Calculated properties

The Zn$_{\mathrm{Ga}}$–F$_{\mathrm{N}}$ center in hexagonal gallium(III) nitride (charge 0, spin 1/2, about C1 symmetry, nucleus: Ga with 4 N at 1.94 to 1.95 Å, 3.16 Å from the atom with the most spin) was studied in HSE06 (remark: this charge is never the stable one; the isotropic part lacks core polarization), where its isotropic hyperfine parameter a(⁶⁹Ga) equals 76.5 MHz and its axial hyperfine coupling constant b of ⁶⁹Ga (with A∥ = a + 2b) equals 3.22 MHz.
Within PBEsol on HSE06 geometries, Ta on Ga's site in β-Ga2O3 (space group C2/m) (charge +1, spin 1/2, on the Ga site with 6 O at a mean 2.00 Å, about Cs symmetry, nucleus: Ga with 4 O at 1.82 to 1.90 Å, 3.38 Å from the atom with the most spin) (remark: sensitive to the k-mesh; the isotropic part lacks core polarization) is found to have an isotropic hyperfine parameter a(⁶⁹Ga) of 57.5 MHz and an axial hyperfine coupling constant b of ⁶⁹Ga (with A∥ = a + 2b) of 0.48 MHz.
O on As's site next to Si on As's site in zinc-blende GaAs (space group F-43m) (charge -1, spin 1/2, about C1 symmetry, nucleus: Ga with 4 As at 2.44 to 2.46 Å, 4.03 Å from the atom with the most spin) was studied in PBEsol on HSE06 geometries (remark: this charge is never the stable one; the isotropic part lacks core polarization), where its isotropic hyperfine parameter a(⁶⁹Ga) equals 134 MHz and its axial hyperfine coupling constant b of ⁶⁹Ga (with A∥ = a + 2b) equals 4.57 MHz.